Calculated properties

RPBE gives Ge at the Σ19 (116)[1-10] STGB in bcc Mo (1 solute atom per 0.61 nm²) (remark: the same calculation in r2SCAN missed its lab check) a solute binding energy at the most stable site relative to a substitutional site in bulk Mo, negative if bound of -1.26 eV.